According to r2SCAN+rVV10, LiZr3In4 [I4/mmm] has a bulk modulus of 90 GPa. According to Kwant, on bands from HSE06 with spin-orbit coupling, 3R-copper indium oxide (remark: or more, for an indirect gap, without phonons) has a tunnelling resistance at zero bias of 5 log₁₀ of Ω cm².